prereaction complex for the insertion ZnCl2(g) + SiF2(g) → Zn(SiClF2)Cl(g), singlet; PBE0-D3(BJ)//ωB97X-D3(BJ) (remark: not checked against measurements); enthalpy relative to the separated reactants at 298 K -40.1 kJ mol⁻¹
gaseous ReH2⁻, anion of: rhenium dihydride; ωB97M-V//ωB97X-D3(BJ); multiplicity of the electronic ground state 5
amorphous Si3N4 surface with 4.3 NH2 nm⁻² and 4.3 NH nm⁻², reaction N-H* + Ru(EtCp)2 → N-Ru(EtCp)* + EtCpH (Ru(EtCp)2 = bis(ethylcyclopentadienyl)ruthenium) at a full inhibitor layer of benzotriazole (bound by benzotriazole + NH2* → C6H4N3* + NH3; 3.4 per nm²), 1.16 nm² cell, gas at 10 Pa; transition-state theory on HSE06-D3(BJ)//r2SCAN+rVV10 (remark: not checked against measurements; a structure isn't fully relaxed; from a constrained structure, not a true saddle; its edge-sharing tetrahedra may be unusually reactive; one patch of a glass that a learned potential made; the final products' energy is unknown; the slab has a lower form; with estimated vibrations); common logarithm of the net per-site reaction rate in s⁻¹ at 150 °C, competition from other reactions ignored -73.1; common logarithm of the net per-site reaction rate in s⁻¹ at 250 °C, competition from other reactions ignored -59.4; common logarithm of the net per-site reaction rate in s⁻¹ at 350 °C, competition from other reactions ignored -50.1
hafnium-doped R3m InGaZnO4 with a dopant concentration of 3.1×10²¹ cm⁻³ (25% of the zinc sites), crystal with Ga and Zn in separate layers, periodic array of neutral dopants, at the undoped r2SCAN lattice, no spin-orbit coupling; TASK on r2SCAN geometries (remark: the same calculation in HSE06 missed its lab check); electron optical mass 0.789 m_0; intraband plasma frequency 3.27 eV